DFT-PBE run on α′-Ga2S3 (Cc, no. 9) (remark: the highest polar mode's) finished: TO phonon wavenumber at the Brillouin zone centre = 383 cm^-1; vs experiment: Ga2S3 (γ, F-43m): zone-centre TO phonon = 9.45 THz (298 K, infrared reflectivity)
DFT-r2SCAN run on cubic ZnSe finished: TO phonon wavenumber at the Brillouin zone centre = 204 cm^-1; vs experiment: zone-centre TO phonon = 210 cm⁻¹ (zincblende, 300 K)
PBEsol+U, on the crystal relaxed again in that, with a U of 6.2 eV on Ni run on ilmenite-type NiTiO3 (remark: the highest polar mode's) finished: TO phonon wavenumber at the Brillouin zone centre = 677 cm^-1
DFT (LDA) run on potassium niobium oxide K4Nb6O17 (Pna2_1, no. 33) (remark: the highest polar mode's) finished: TO phonon wavenumber at the Brillouin zone centre = 919 cm^-1